Task: estimate the DFT (PBEsol) result for Ga2 Ir4 Mg1 V1 [P4/mmm].
Answer: density 14.76 g/cm³, mean distance to the nearest neighbour 2.608 Å, lattice constant a 4.279 Å, lattice constant c 6.046 Å and mean distance from the Ir site to its 14 nearest neighbours 2.793 Å

Q: What does DFT (PBEsol) give for Na2 S4 Sb1 Sc1 [P2/m]?
A: The density is 3.362 g/cm³, the mean distance to the nearest neighbour is 2.682 Å, the lattice constant a is 6.712 Å, the lattice constant b is 3.822 Å, the lattice constant c is 6.917 Å and the β of the conventional cell is 108.4 °.

Q: What does r2SCAN meta-GGA give for Ge4 W3 [I4/mmm]?
A: The density is 13.22 g/cm³, the mean distance to the nearest neighbour is 2.648 Å, the lattice constant a is 3.282 Å, the lattice constant c is 19.64 Å and the mean distance from the Ge site to its first shell of neighbours is 2.818 Å.

Task: estimate the rVV10 result for CH4N2Te [P21212].
Answer: density 2.548 g/cm³, mean distance to the nearest neighbour 1.201 Å, lattice constant a 4.479 Å, lattice constant b 8.127 Å, lattice constant c 6.146 Å and mean distance from the Te site to its first shell of neighbours 2.111 Å

Task: estimate the r2SCAN meta-GGA result for Ba1 In4 O7 [Pmmn].
Answer: density 6.112 g/cm³, mean distance to the nearest neighbour 2.141 Å, lattice constant a 3.874 Å, lattice constant b 15.17 Å, lattice constant c 6.550 Å and mean distance from the In site to its 4 nearest neighbours 2.121 Å

Q: What does DFT (PBEsol) give for Mn3Ni2Cu [P3m1]?
A: The density is 9.119 g/cm³, the mean distance to the nearest neighbour is 2.394 Å, the lattice constant a is 2.458 Å, the lattice constant c is 12.03 Å and the mean distance from the Mn site to its 12 nearest neighbours is 2.441 Å.

Task: estimate the r2SCAN meta-GGA result for B2 RuAl [Pm-3m] (-1.6% biaxial strain in the (110) plane).
Answer: density 8.187 g/cm³, mean distance to the nearest neighbour 2.541 Å, shortest distance from Ru to its first shell of neighbours 2.541 Å, longest distance from Ru to its first shell of neighbours 2.589 Å and strain normal to the (110) plane 1.139 %
In experiments on unstrained RuAl (B2, Pm-3m), the density is 7.95 g/cm³.

Q: What does r2SCAN meta-GGA give for C1 Hf4 O1 [Pmm2]?
A: The density is 13.02 g/cm³, the mean distance to the nearest neighbour is 2.231 Å, the lattice constant a is 7.570 Å, the lattice constant b is 7.612 Å and the lattice constant c is 6.569 Å.

Task: estimate the DFT (PBEsol) result for PbHg6Te7 [R3m].
Answer: density 7.540 g/cm³, mean distance to the nearest neighbour 2.845 Å, lattice constant a 4.627 Å, lattice constant c 82.10 Å and mean distance from the Hg site to its 4 nearest neighbours 2.830 Å

Q: What does HSE06 hybrid DFT give for Al1 Co1 Li1 Nb1 [F-43m] (-0.8% [110] uniaxial strain)?
A: The density is 6.094 g/cm³, the mean distance to the nearest neighbour is 2.534 Å, the shortest distance from Co to its first shell of neighbours is 2.532 Å, the longest distance from Co to its first shell of neighbours is 2.553 Å and the mean transverse strain is 0.184 %.

Task: estimate the DFT (PBEsol) result for Co1 Pt4 [I4/mmm] (AFM, alternating (110) planes).
Answer: density 19.70 g/cm³ and mean distance to the nearest neighbour 2.640 Å

Q: What does rVV10 give for AgH4C2N3Te2 [P21/c]?
A: The density is 3.759 g/cm³, the mean distance to the nearest neighbour is 1.401 Å, the lattice constant a is 4.731 Å, the lattice constant b is 17.68 Å, the lattice constant c is 9.920 Å and the β of the conventional cell is 112.8 °.

Task: estimate the r2SCAN meta-GGA result for Co4 Mn3 Sn1 [P4/mmm].
Answer: density 8.680 g/cm³, mean distance to the nearest neighbour 2.495 Å, lattice constant a 5.796 Å, lattice constant c 2.957 Å and mean distance from the Sn site to its 8 nearest neighbours 2.592 Å

Task: estimate the r²SCAN+D3(BJ) result for C14H14N4Se6 [P-1].
Answer: density 2.793 g/cm³, mean distance to the nearest neighbour 1.236 Å, lattice constant a 3.103 Å, lattice constant b 9.704 Å, lattice constant c 14.24 Å and mean distance from the Se site to its first shell of neighbours 1.879 Å

Q: What does DFT (PBEsol) give for Ag1 Mg1 Pd1 Zr1 [F-43m]?
A: The density is 7.725 g/cm³, the mean distance to the nearest neighbour is 2.845 Å, the lattice constant a is 6.570 Å and the mean distance from the Ag site to its 8 nearest neighbours is 2.845 Å.

Task: estimate the r2SCAN meta-GGA result for Ge1 Ni1 [F-43m].
Answer: density 5.986 g/cm³, mean distance to the nearest neighbour 2.279 Å, lattice constant a 5.262 Å and shortest distance from Ni to another atom 2.279 Å